Simulation summary

According to DFT-r2SCAN, MoVNb (I4mm) has a volume-normalized absorption cross section of a small nanosphere in water (400–700 nm) of 10 μm²/μm³ and a volume-normalized absorption cross section of a small nanosphere in water (700–1350 nm) of 3.6 μm²/μm³.
At the DFT-r2SCAN level, PtGeBi (P213) shows a volume-normalized absorption cross section of a small nanosphere in water (400–700 nm) of 11 μm²/μm³ and a volume-normalized absorption cross section of a small nanosphere in water (700–1350 nm) of 4.2 μm²/μm³.